DFT results

Formula & Symmetry & Functional & Remark & Bulk modulus [GPa] \\
\hline
ordered Hf$_3$Sn$_{0.5}$Si$_{0.5}$ & Pm$\bar{3}$ & PET-OMAD-S (machine-learned potential) & - & 114 \\
intermetallic SrCd$_3$Al$_2$ & P6/mmm & GGA-PBEsol & - & 51 \\
lanthanum tungsten oxide (LaWO$_4$) & C2/c & MACE-MPA-0 (machine-learned potential) & - & 122 \\
Mn7Pt & P4/mmm & SevenNet-0 (machine-learned potential) & not the ground state & 173 \\